Computed values

Mg2Cd3S4Se in R3m / PBEsol / average volume per atom: 24.5 Å^3/atom
IrTaGe in P-6m2 / optB88-vdW / average volume per atom: 15.8 Å^3/atom
PdLaSi in P-6m2 / MACE-MPA-0 (machine-learned potential) / average volume per atom: 22.6 Å^3/atom
In2Al3As2Sb3 in R3m / HSEsol / average volume per atom: 28.2 Å^3/atom